Computed values

OH-terminated amorphous HfO2 (6.7 OH nm⁻²), dimethylbis(methylcyclopentadienyl)hafnium adsorbed on a full inhibitor layer of acetylacetone (enol) (bound by Hacac + OH* → C5H7O2* + H2O; 3.3 per nm²), 1.19 nm² cell / transition-state theory on optB88-vdW//r2SCAN+rVV10 (remark: not checked against measurements; one patch of a glass that a learned potential made; with estimated vibrations) / Arrhenius activation energy of molecular desorption at 250 °C: 0.84 eV / log10[k_des,mol (s⁻¹)] at 150 °C: 8.3 / log10[k_des,mol (s⁻¹)] at 250 °C: 10.2 / log10[k_des,mol (s⁻¹)] at 350 °C: 11.5
OH-terminated amorphous SiO2 (4.1 OH nm⁻²), MoCl5 adsorbed on a full inhibitor layer of (dimethylamino)dimethyl(octyl)silane (bound by SiMe2(nOct)(NMe2) + H* → SiC10H23* + C2H7N; 2.8 per nm²), less one molecule per cell,, 1.45 nm² cell / transition-state theory on rev-vdW-DF2//r2SCAN+rVV10 (remark: not checked against measurements; a better pose may have been missed; one patch of a glass that a learned potential made; the reference layer relaxed to a lower form; the slab has a lower form; with estimated vibrations) / Arrhenius activation energy of molecular desorption at 400 °C: 0.47 eV / log10[k_des,mol (s⁻¹)] at 250 °C: 12.0 / log10[k_des,mol (s⁻¹)] at 400 °C: 13.0
bare Ru(0001) slab, (cyclopentadienyl)tris(dimethylamido)hafnium adsorbed on a full inhibitor layer of (dimethylamino)trimethylsilane (bound by SiMe3(NMe2) → SiC5H14N* + ½ H2; 1.9 per nm²), 1.57 nm² cell / transition-state theory on optB88-vdW//r2SCAN+rVV10 (remark: not checked against measurements; with estimated vibrations) / Arrhenius activation energy of molecular desorption at 250 °C: 0.82 eV / log10[k_des,mol (s⁻¹)] at 150 °C: 9.4 / log10[k_des,mol (s⁻¹)] at 250 °C: 11.3 / log10[k_des,mol (s⁻¹)] at 350 °C: 12.5
bare W(110) slab, tetrakis(dimethylamido)hafnium adsorbed on a full inhibitor layer of (dimethylamino)dimethyl(3,3,3-trifluoropropyl)silane (bound by SiMe2(C2H4CF3)(NMe2) → SiC6H13NF3* + CH3*; 1.3 per nm²), 1.48 nm² cell / transition-state theory on r2SCAN+rVV10 (remark: not checked against measurements; the inhibitors move aside, over an unknown barrier; with estimated vibrations) / Arrhenius activation energy of molecular desorption at 250 °C: 1.01 eV / log10 of the pre-exponential for desorption of the adsorbed molecule without reaction, in s⁻¹, at 250 °C: 19.1 / log10[k_des,mol (s⁻¹)] at 150 °C: 7.0 / log10[k_des,mol (s⁻¹)] at 250 °C: 9.3 / log10[k_des,mol (s⁻¹)] at 350 °C: 10.9
clean TiN(100), tricarbonyl(trimethylenemethane)ruthenium adsorbed on a full inhibitor layer of iodoethane (bound by EtI → C2H5* + I*; 1.7 per nm²), 1.78 nm² cell / transition-state theory on rev-vdW-DF2//r2SCAN+rVV10 (remark: not checked against measurements; its electronic state is in doubt; with estimated vibrations) / Arrhenius activation energy of molecular desorption at 250 °C: 1.08 eV / log10[k_des,mol (s⁻¹)] at 150 °C: 6.5 / log10[k_des,mol (s⁻¹)] at 250 °C: 8.9 / log10[k_des,mol (s⁻¹)] at 350 °C: 10.6
OH-terminated amorphous Al2O3 (7.2 OH nm⁻²), MoO2Cl2 adsorbed on a full inhibitor layer of (dimethylamino)dimethyl(octyl)silane (bound by SiMe2(nOct)(NMe2) + H* → SiC10H23* + C2H7N; 2.7 per nm²), 1.11 nm² cell / transition-state theory on ωB97M-V//r2SCAN+rVV10 (remark: not checked against measurements; one patch of a glass that a learned potential made; the slab has a lower form; with estimated vibrations) / Arrhenius activation energy of molecular desorption at 400 °C: 0.51 eV / log10[k_des,mol (s⁻¹)] at 250 °C: 11.5 / log10[k_des,mol (s⁻¹)] at 400 °C: 12.6
bare Cu(110) slab, MoCl5 adsorbed on a full inhibitor layer of aniline (bound by aniline → C6H6N* + ½ H2; 3.7 per nm²), less one molecule per cell,, 1.08 nm² cell / transition-state theory on rev-vdW-DF2//r2SCAN+rVV10 (remark: not checked against measurements; with estimated vibrations) / Arrhenius activation energy of molecular desorption at 400 °C: 2.91 eV / log10[k_des,mol (s⁻¹)] at 250 °C: -9.8 / log10[k_des,mol (s⁻¹)] at 400 °C: -3.5 / log10[k_des,mol (s⁻¹)] at 550 °C: 0.5